At the PBE level, a (11-20) slab of TlInP2 (R3m, No. 160) (8.5 Å slab) shows an E_surf of 0.5 J/m2.
According to PBE, a (11-20) slab of ordered Sc0.75Al0.25N (R-3m, No. 166) (7.8 Å slab) has an ionization energy of 3.4 eV.